Simulation summary

| crystal | space group | functional | result |
|---|---|---|---|
| Ir2Ni3Zn2 | C2/m, No. 12 | r²SCAN | nearest neighbours (Zn–Zn) 2.54 Å; nearest neighbours (Ni–Ir) 2.55 Å; nearest neighbours (Ni–Zn) 2.57 Å |
| T′-neodymium cuprate | I4/mmm, No. 139 | r2SCAN+U | nearest neighbours (Cu–O) 1.98 Å; nearest neighbours (Nd–O) 2.33 Å |
| C17H14ClN3O4S | P-1, No. 2 | r2SCAN+rVV10 | nearest neighbours (H–N) 1.02 Å; nearest neighbours (C–H) 1.08 Å; nearest neighbours (C–O) 1.22 Å; nearest neighbours (O–N) 1.23 Å; nearest neighbours (C–N) 1.31 Å; nearest neighbours (C–C) 1.38 Å |
| Hf4Rh3Ru | I4/mmm, No. 139 | r²SCAN | nearest neighbours (Hf–Rh) 2.77 Å; nearest neighbours (Hf–Ru) 2.81 Å |
| AgCeSi2 | Cmcm, No. 63 | r²SCAN | nearest neighbours (Si–Si) 2.31 Å; nearest neighbours (Ag–Si) 2.58 Å; nearest neighbours (Ce–Si) 3.11 Å |
| P4Pd4Ti3 | Pm, No. 6 | r²SCAN | nearest neighbours (Pd–P) 2.34 Å; nearest neighbours (Ti–P) 2.46 Å |
| Au2MgSn | Pm, No. 6 | r²SCAN | nearest neighbours (Au–Sn) 2.73 Å; nearest neighbours (Mg–Au) 2.83 Å; nearest neighbours (Au–Au) 2.85 Å |
| C4H3ClO4 | P21/c, No. 14 | r2SCAN+rVV10 | nearest neighbours (H–O) 1.00 Å; nearest neighbours (C–H) 1.08 Å; nearest neighbours (C–O) 1.22 Å; nearest neighbours (C–C) 1.33 Å; nearest neighbours (C–Cl) 1.71 Å |
| CuPtZn4 | C2/m, No. 12 | r²SCAN | nearest neighbours (Cu–Zn) 2.62 Å; nearest neighbours (Pt–Zn) 2.65 Å |
| BBa2IO3 | P-3m1, No. 164 | r²SCAN | nearest neighbours (B–O) 1.39 Å; nearest neighbours (Ba–O) 2.59 Å; nearest neighbours (Ba–I) 3.48 Å |
| C15H16Cl2N2Pd | P-1 | r2SCAN+rVV10 | nearest neighbours (N–H) 1.02 Å; nearest neighbours (H–C) 1.08 Å; nearest neighbours (N–C) 1.35 Å; nearest neighbours (C–C) 1.37 Å; nearest neighbours (N–Pd) 2.04 Å; nearest neighbours (Pd–Cl) 2.30 Å |
| AlAu2Pd8 | C2/m, No. 12 | r²SCAN | nearest neighbours (Pd–Al) 2.69 Å; nearest neighbours (Pd–Pd) 2.69 Å; nearest neighbours (Pd–Au) 2.77 Å |
| double perovskite InIrO6Sr2 | - | r²SCAN | nearest neighbours (Ir–O) 1.93 Å; nearest neighbours (In–O) 2.13 Å; nearest neighbours (Sr–O) 2.48 Å |
| Ga2Ti2Y | I4/mmm, No. 139 | r²SCAN | nearest neighbours (Ga–Ga) 2.48 Å; nearest neighbours (Ti–Ga) 2.69 Å; nearest neighbours (Y–Ga) 3.11 Å |
| C15H15FN2OS | Cc | r2SCAN+rVV10 | nearest neighbours (C–S) 1.73 Å |
| Al11CaRu | C2/m, No. 12 | r²SCAN | nearest neighbours (Ru–Al) 2.59 Å; nearest neighbours (Al–Al) 2.62 Å; nearest neighbours (Ca–Al) 3.23 Å |